{"formula": "β-Si3N4", "case": "complex of an interstitial O atom and an interstitial O atom, charge -1, spin 1/2, about C1 symmetry, nucleus: N with 1 N at 1.36 Å and 2 Si at 1.73 to 1.75 Å, 1.36 Å from the atom with the most spin", "xc": "DD-PBE0 on HSE06 geometries", "isotropic ¹⁴N hyperfine coupling a [MHz]": -3.17, "axial ¹⁴N hyperfine coupling b (A∥ = a + 2b) [MHz]": 4.85, "net spin on the atom (in its Voronoi cell) [electrons]": 0.084}
{"formula": "sinoite (Si2N2O)", "case": "complex of a N-on-O antisite and an O monovacancy, charge 0, spin 1/2, about Cs symmetry, nucleus: N with 3 Si at 1.72 to 1.73 Å, 2.74 Å from the atom with the most spin, mean of 2 alike", "xc": "HSE06", "isotropic ¹⁴N hyperfine coupling a [MHz]": 1.53, "axial ¹⁴N hyperfine coupling b (A∥ = a + 2b) [MHz]": 1.84, "quadrupole coupling eQVzz/h of ¹⁴N [MHz]": -2.05, "field-gradient asymmetry η": 0.05, "net spin on the atom (in its Voronoi cell) [electrons]": 0.029, "net s spin on the atom (in its PAW sphere) [electrons]": 0.001}
{"formula": "wurtzite AlN", "sg": "P63mc", "case": "Al on N's site, charge +1, spin 3/2, about C3v symmetry, nucleus: N with 4 Al at 1.88 to 1.89 Å, 2.95 Å from the atom with the most spin, mean of 3 alike", "xc": "r2SCAN on HSE06 geometries", "remark": "in a test radical the isotropic part was over 25% off the all-electron value", "isotropic ¹⁴N hyperfine coupling a [MHz]": 9.92, "axial ¹⁴N hyperfine coupling b (A∥ = a + 2b) [MHz]": 1.58}
{"formula": "GaN", "case": "complex of a Fe dopant on a Ga site and a Ga monovacancy, charge -3, spin 5/2, about C1 symmetry, nucleus: N with 3 Ga at 1.91 to 1.94 Å and 1 Fe at 2.03 Å, 2.03 Å from the atom with the most spin", "xc": "DD-PBE0 on HSE06 geometries", "isotropic ¹⁴N hyperfine coupling a [MHz]": 6.21, "axial ¹⁴N hyperfine coupling b (A∥ = a + 2b) [MHz]": 1.04, "quadrupole coupling eQVzz/h of ¹⁴N [MHz]": -0.98, "net spin on the atom (in its Voronoi cell) [electrons]": 0.133}
{"formula": "h-BN", "sg": "P63/mmc", "case": "C on N's site, at the measured lattice, charge 0, spin 1/2, about D3h symmetry, nucleus: N with 3 B at 1.45 Å, 3.61 Å from the atom with the most spin, mean of 6 alike", "xc": "HSE06", "isotropic ¹⁴N hyperfine coupling a [MHz]": 0.46, "axial ¹⁴N hyperfine coupling b (A∥ = a + 2b) [MHz]": 0.35, "quadrupole coupling eQVzz/h of ¹⁴N [MHz]": -0.08, "net spin on the atom (in its Voronoi cell) [electrons]": 0.005, "net p spin on the atom (in its PAW sphere) [electrons]": 0.003}
{"formula": "ordered Hf0.5Zr0.5O2", "sg": "Pc", "case": "interstitial N atom, polar orthorhombic phase, Hf and Zr in alternate (001) planes, charge 0, spin 1/2, about C1 symmetry, nucleus: N with 1 O at 1.34 Å, 1 Hf at 2.11 Å and 2 Zr at 2.12 to 2.89 Å, part of the defect and with the most spin", "xc": "DD-PBE0 on HSE06 geometries", "isotropic ¹⁴N hyperfine coupling a [MHz]": 23.2, "axial ¹⁴N hyperfine coupling b (A∥ = a + 2b) [MHz]": 36.9, "quadrupole coupling eQVzz/h of ¹⁴N [MHz]": -6.13, "net spin on the atom (in its Voronoi cell) [electrons]": 0.686}